Simulation summary

Within r²SCAN, ScIn2F5 (C2/c) is found to have a mh* (∥ b) of 0.35 m0, a hole effective mass at 9° from the a* axis of 1.2 m0 and a hole effective mass at 9° from the c axis of 10 m0.
Within r²SCAN, CsKAgF6 (C2) is found to have a hole mass mh at 19 degrees from [101] of 12 m0 and a mh* (∥ b) of 21 m0.
Cs4IO5 (I4) was studied in r²SCAN+rVV10, where its in-plane (ab) hole effective mass equals 8.0 m0 and its mh* along c equals 18 m0.
Within r²SCAN, NaCu4O(PO4)2Cl (P2_1/c) is found to have a mh* (∥ b) of 3.5 m0 and a hole mass along the a-axis of 6.2 m0.